Calculated properties

| Compound | Space group | Method | E_f [eV atom⁻¹] |
|---|---|---|---|
| TiCuAl6 | Fm-3m | HSE06 | -0.21 |
| Ga2SSe2 | Imm2 | LDA | -0.61 |
| ScMg6Y | P4/mmm | r2SCAN | -0.05 |
| Sr2As2O2S3 | C2/m | r2SCAN | -1.62 |